Cu1 Nb2 O1 S5 (No. 1), uniaxially strained by +1.5% along [010] by r²SCAN => a-axis lattice constant 4.944 Å, b 6.128 Å, length of lattice vector c 7.464 Å, theoretical density 3.659 g cm⁻³, mean NN distance 2.166 Å, largest O–ligand distance in the first coordination shell 2.036 Å
Hf1 O8 Sn1 Zr2 (No. 111) by GGA-PBEsol => low-frequency dielectric constant 35